Calculated properties

## LaPbO₂Cl (I4mm)
SevenNet-l3i5 (machine-learned potential) results
remark: without LO-TO splitting
top zone-centre optical mode: 431 cm^-1

## CaAg5 (F-43m)
vdW-DF results
density of states within about 0.2 eV of the Fermi energy: 0.409 states/eV per atom

## Cs₂Li₄AsSb (Pmm2)
PBEsol results
volume per atom: 29 A^3/atom

## Y₂ScNa₃O₆ (C2/m), using the Y₂ScCu₃O₆ cell parameters
r2SCAN+D3(BJ) results
ε∞ (isotropic average): 3.522
direction-averaged n(0): 1.877

## Sn₂CdO₂Cl₂ (C2/m), using the Sn₂ZnO₂Cl₂ cell parameters
HSE06 results
theoretical smallest valence-to-conduction band gap at the same k-point: 3.033 eV

## NiAs-type AlP (P63/mmc)
LDA results
theoretical VBM–CBM gap: 0.0 eV
experiment: AlP (sphalerite, F-43m): band gap = 2.5 eV (298 K)

## rock-salt ZnO (Fm-3m), +5.4% shear strain between [110] and [001]
HSE03 results
theoretical smallest valence-to-conduction band gap at the same k-point: 3.395 eV
experiment: unstrained ZnO (P63mc): band gap = 3.2 eV (bulk)

## Ta₂W₂CN₃ (P3m1)
r2SCAN results
a-axis length: 2.924 Å
c-axis lattice parameter: 11.42 Å
density ρ: 15.38 g cm⁻³
mean distance to the closest neighbouring atom: 2.188 Å